amorphous indium zinc oxide with an atomic In:Zn ratio of 1:5, O atom (bonded to 4 Zn; 2.54 Å from the defect) at interstitial H (charge -1; as H on metal; nearest metals Zn at 1.6 Å, Zn at 1.9 Å, Zn at 2.4 Å, Zn at 2.4 Å and Zn at 2.9 Å); r²SCAN (remark: such values missed their lab check; a learned potential made the glass; usually not the lowest form at this charge); oxygen-17 quadrupolar coupling C_Q: 2.73 MHz; quadrupole asymmetry parameter η: 0.57
amorphous In-Ga-Zn oxide (In:Ga:Zn = 2:1:2), O atom (bonded to 2 In and 1 Ga; 2.89 Å from the defect) at an O vacancy (charge +2; the missing O was bonded to 3 In; nearest metals In at 2.2 Å, In at 2.9 Å, In at 3.0 Å, Zn at 3.1 Å and Ga at 3.6 Å); HSE06 on r2SCAN geometries (remark: such values missed their lab check; a learned potential made the glass); oxygen-17 quadrupolar coupling C_Q: 5.71 MHz
amorphous InGaZnO4 (cooled at 3 K/ps), O atom (bonded to 2 In and 1 Zn; 3.65 Å from the defect) at an O vacancy holding one H (charge +1; as H on metal; the missing O was bonded to 2 In and 1 Zn; nearest metals Zn at 2.1 Å, In at 2.1 Å, In at 2.1 Å, Ga at 3.0 Å and Zn at 3.5 Å); r²SCAN (remark: such values missed their lab check; a learned potential made the glass; the sign means little, as η is near 1); oxygen-17 quadrupolar coupling C_Q: -4.94 MHz; quadrupole asymmetry parameter η: 0.98
amorphous phase of In-Ga-Zn-O with 1:1:2 cation stoichiometry, O atom (bonded to 1 In, 1 Ga and 2 Zn; to 1 Ga and 3 Zn without the defect; 3.85 Å from the defect) at an O vacancy (charge +2; the missing O was bonded to 1 In, 1 Ga and 2 Zn; nearest metals Zn at 1.7 Å, In at 2.3 Å, Ga at 2.5 Å, Zn at 3.1 Å and Zn at 3.3 Å); HSE06 on r2SCAN geometries (remark: such values missed their lab check; a learned potential made the glass; includes a lasting rearrangement of the glass); oxygen-17 quadrupolar coupling C_Q: -3.06 MHz
amorphous phase of In-Ga-Zn-O with 3:1:2 cation stoichiometry, O atom (bonded to 3 In; 3.76 Å from the defect) at interstitial H (charge -1; as a hydroxyl; nearest metals Ga at 2.4 Å, In at 2.6 Å, In at 2.7 Å, Zn at 3.3 Å and In at 3.6 Å); LAK on r2SCAN geometries (remark: such values missed their lab check; a learned potential made the glass; it may ionize in a larger cell; metals trap two of the electrons, and in HSE06 such forms are almost never as stable as charge +1); oxygen-17 quadrupolar coupling C_Q: 5.31 MHz
amorphous phase of In-Ga-Zn-O with 1:3:2 cation stoichiometry, O atom (bonded to 1 In, 2 Ga and 1 Zn; 3.38 Å from the defect) at interstitial H (charge -1; as a hydroxyl; nearest metals Ga at 2.4 Å, Zn at 2.7 Å, Ga at 2.9 Å, In at 3.1 Å and In at 3.2 Å); LAK on r2SCAN geometries (remark: such values missed their lab check; a learned potential made the glass; metals trap two of the electrons, and in HSE06 such forms are almost never as stable as charge +1; includes a lasting rearrangement of the glass); oxygen-17 quadrupolar coupling C_Q: 3.05 MHz
amorphous phase of In-Ga-Zn-O with 2:1:1 cation stoichiometry, O atom (neighbours Zn at 2.01 Å (which has 4 O), In at 2.17 Å (5 O), In at 2.19 Å (5 O), In at 2.42 Å (5 O); 2.49 Å from the defect) at an O vacancy holding two H (charge 0; as two H on metals; the missing O was bonded to 2 In and 2 Zn; nearest metals Zn at 2.0 Å, In at 2.1 Å, In at 2.2 Å, Zn at 2.5 Å and Zn at 3.4 Å); LAK on r2SCAN geometries (remark: such values missed their lab check; a learned potential made the glass); oxygen-17 quadrupolar coupling C_Q: 2.36 MHz; quadrupole asymmetry parameter η: 0.86
amorphous phase of In-Ga-Zn-O with 4:2:3 cation stoichiometry, O atom (bonded to 1 In and 2 Ga; 3.37 Å from the defect) at an O vacancy (charge 0; the missing O was bonded to 2 In and 2 Ga; nearest metals Ga at 1.5 Å, Ga at 1.9 Å, In at 2.4 Å, In at 2.5 Å and Zn at 3.5 Å); HSE06 on r2SCAN geometries (remark: such values missed their lab check; a learned potential made the glass; it may ionize in a larger cell); oxygen-17 quadrupolar coupling C_Q: -4.58 MHz
am-In2O3, O atom (bonded to 3 In; to 4 In without the defect; 3.74 Å from the defect) at interstitial H (charge -1; as a hydroxyl; nearest metals In at 2.6 Å, In at 2.7 Å, In at 2.8 Å, In at 2.9 Å and In at 2.9 Å); LAK on r2SCAN geometries (remark: such values missed their lab check; a learned potential made the glass; it may ionize in a larger cell; metals trap two of the electrons, and in HSE06 such forms are almost never as stable as charge +1; includes a lasting rearrangement of the glass); oxygen-17 quadrupolar coupling C_Q: 2.40 MHz
amorphous indium gallium oxide with an atomic In:Ga ratio of 1:2, O atom (bonded to 2 In and 1 Ga; 3.29 Å from the defect) at interstitial H (charge -1; as a hydroxyl; nearest metals In at 2.6 Å, In at 2.7 Å, Ga at 2.9 Å, Ga at 3.0 Å and Ga at 3.2 Å); r²SCAN (remark: such values missed their lab check; a learned potential made the glass; metals trap two of the electrons, and in HSE06 such forms are almost never as stable as charge +1; includes a lasting rearrangement of the glass); oxygen-17 quadrupolar coupling C_Q: 5.92 MHz; quadrupole asymmetry parameter η: 0.28
amorphous indium gallium oxide with an atomic In:Ga ratio of 1:1, O atom (bonded to 1 In and 2 Ga; 3.05 Å from the defect) (the higher in coupling of 2 such) at an O vacancy (charge +2; the missing O was bonded to 1 In and 2 Ga; nearest metals In at 2.1 Å, Ga at 2.2 Å, Ga at 2.3 Å, Ga at 2.7 Å and Ga at 3.2 Å); r²SCAN (remark: such values missed their lab check; a learned potential made the glass; includes a lasting rearrangement of the glass); oxygen-17 quadrupolar coupling C_Q: 6.61 MHz; quadrupole asymmetry parameter η: 0.12
amorphous phase of In-Ga-Zn-O with 2:2:1 cation stoichiometry, O atom (bonded to 3 In and 1 Zn; 2.60 Å from the defect) at interstitial H (charge +1; as a hydroxyl; nearest metals Zn at 2.3 Å, In at 2.5 Å, Zn at 2.6 Å, In at 2.6 Å and In at 2.8 Å); LAK on r2SCAN geometries (remark: such values missed their lab check; a learned potential made the glass); oxygen-17 quadrupolar coupling C_Q: -2.50 MHz
amorphous In-Ga-Zn oxide (In:Ga:Zn = 1:2:1), O atom (bonded to 1 In, 1 Ga and 2 Zn; 3.37 Å from the defect) at an O vacancy (charge 0; the missing O was bonded to 2 Ga and 1 Zn; nearest metals Ga at 1.5 Å, Ga at 1.6 Å, Zn at 2.1 Å, Zn at 3.4 Å and Ga at 3.5 Å); HSE06 on r2SCAN geometries (remark: such values missed their lab check; a learned potential made the glass; the sign means little, as η is near 1); oxygen-17 quadrupolar coupling C_Q: -2.03 MHz
am-Ga2O3, O atom (bonded to 3 Ga; 2.75 Å from the defect) at an O vacancy (charge +2; the missing O was bonded to 3 Ga; nearest metals Ga at 2.1 Å, Ga at 2.1 Å, Ga at 2.3 Å, Ga at 2.7 Å and Ga at 3.1 Å); LAK on r2SCAN geometries (remark: such values missed their lab check; a learned potential made the glass); oxygen-17 quadrupolar coupling C_Q: 5.69 MHz
amorphous In-Zn oxide (In:Zn = 1:1), O atom (bonded to 2 In and 2 Zn; 3.42 Å from the defect) at interstitial H (charge +1; as a hydroxyl; nearest metals Zn at 2.2 Å, Zn at 2.4 Å, Zn at 2.5 Å, In at 2.6 Å and In at 2.7 Å); LAK on r2SCAN geometries (remark: such values missed their lab check; a learned potential made the glass; includes a lasting rearrangement of the glass); oxygen-17 quadrupolar coupling C_Q: -2.15 MHz
amorphous phase of In-Ga-Zn-O with 1:3:6 cation stoichiometry, O atom (bonded to 1 Ga and 3 Zn; 2.47 Å from the defect) at interstitial H (charge -1; as a hydroxyl; nearest metals Zn at 2.3 Å, Zn at 2.4 Å, Ga at 2.4 Å, Zn at 2.7 Å and Zn at 2.9 Å); r²SCAN (remark: such values missed their lab check; a learned potential made the glass; metals trap two of the electrons, and in HSE06 such forms are almost never as stable as charge +1); oxygen-17 quadrupolar coupling C_Q: -1.81 MHz; quadrupole asymmetry parameter η: 0.65
amorphous Ga-Zn oxide (Ga:Zn = 2:1), O atom (bonded to 1 Ga and 2 Zn; 3.25 Å from the defect) at an O vacancy (charge +2; the missing O was bonded to 1 Ga and 2 Zn; nearest metals Ga at 1.9 Å, Zn at 2.9 Å, Ga at 2.9 Å, Zn at 3.0 Å and Zn at 3.1 Å); HSE06 on r2SCAN geometries (remark: such values missed their lab check; a learned potential made the glass); oxygen-17 quadrupolar coupling C_Q: 3.95 MHz
amorphous phase of In-Ga-Zn-O with 2:3:1 cation stoichiometry, O atom (bonded to 2 In and 1 Ga; 2.95 Å from the defect) at an O vacancy (charge 0; the missing O was bonded to 1 In, 1 Ga and 1 Zn; nearest metals Ga at 1.4 Å, Zn at 2.0 Å, In at 2.0 Å, In at 3.3 Å and Zn at 3.4 Å); HSE06 on r2SCAN geometries (remark: such values missed their lab check; a learned potential made the glass); oxygen-17 quadrupolar coupling C_Q: 4.31 MHz
amorphous Ga-Zn oxide (Ga:Zn = 1:2), O atom (bonded to 1 Ga and 2 Zn at 1.80 to 1.94 Å) (the higher in coupling of 2 such), defect-free, quenched sample 2; r²SCAN (remark: such values missed their lab check; a learned potential made the glass); oxygen-17 quadrupolar coupling C_Q: 5.29 MHz; quadrupole asymmetry parameter η: 0.30
amorphous In-Ga-Zn oxide (In:Ga:Zn = 5:1:3), O atom (bonded to 1 In, 1 Ga and 2 Zn at 1.85 to 2.30 Å), defect-free, quenched sample 2; LAK on r2SCAN geometries (remark: such values missed their lab check; a learned potential made the glass); oxygen-17 quadrupolar coupling C_Q: 3.82 MHz
amorphous indium gallium oxide with an atomic In:Ga ratio of 2:1, O atom (bonded to 4 In and 1 Ga; 3.07 Å from the defect) at an O vacancy (charge 0; the missing O was bonded to 4 In; nearest metals In at 1.9 Å, In at 2.1 Å, In at 2.2 Å, In at 2.6 Å and In at 3.6 Å); LAK on r2SCAN geometries (remark: such values missed their lab check; a learned potential made the glass; it may ionize in a larger cell); oxygen-17 quadrupolar coupling C_Q: 0.81 MHz
amorphous In-Ga oxide (In:Ga = 1:5), O atom (bonded to 1 In and 2 Ga; 3.93 Å from the defect) at interstitial H (charge +1; as a hydroxyl; nearest metals Ga at 2.4 Å, Ga at 2.5 Å, In at 2.7 Å, Ga at 2.8 Å and Ga at 3.0 Å); LAK on r2SCAN geometries (remark: such values missed their lab check; a learned potential made the glass); oxygen-17 quadrupolar coupling C_Q: 3.72 MHz
amorphous phase of In-Ga-Zn-O with 5:1:6 cation stoichiometry, O atom (bonded to 3 In and 1 Zn; 3.77 Å from the defect) at interstitial H (charge -1; as H on metal; nearest metals Zn at 1.7 Å, Zn at 1.8 Å, Zn at 2.7 Å, Zn at 3.1 Å and Zn at 3.2 Å); HSE06 on r2SCAN geometries (remark: such values missed their lab check; a learned potential made the glass; usually not the lowest form at this charge; the sign means little, as η is near 1); oxygen-17 quadrupolar coupling C_Q: 1.70 MHz